First-principles data

1. La₃Cu₇Si₄ [C2/m]: r²SCAN mean atomic volume 17.4 Å³ per atom
2. PdSn5 [I4/mcm]: r²SCAN mean atomic volume 25.5 Å³ per atom
3. PrMgSn [I4/mmm]: r²SCAN mean atomic volume 27.9 Å³ per atom
4. Ba₇Pt₂Au₂In [I4/mmm]: r²SCAN mean atomic volume 42.4 Å³ per atom
5. Ba2FePaS5 [Cmc21]: r2SCAN+rVV10 mean atomic volume 25.4 Å³ per atom
6. CaLaZnSi₃ [Fmmm]: r²SCAN mean atomic volume 21.3 Å³ per atom
7. Hf₃ZrZn₄ [P4/mmm]: r²SCAN mean atomic volume 17.8 Å³ per atom
8. Sr₆MgGa₂ [Immm]: r²SCAN mean atomic volume 40.2 Å³ per atom
9. AcH₂I₃ [C2/m]: r2SCAN+rVV10 mean atomic volume 38.2 Å³ per atom
10. TiPt8Zn2 [C2/m]: r²SCAN mean atomic volume 14.9 Å³ per atom
11. PbEu2SnTe4 [P4/mmm]: r2SCAN+rVV10 mean atomic volume 34.0 Å³ per atom
12. MnPd₂Cu [P4/mmm]: r²SCAN mean atomic volume 14.0 Å³ per atom